Computed values

With PBE, we obtain for Cu3CS [Amm2] a density of states within about 0.2 eV of the Fermi level of 0.535 states/eV per atom.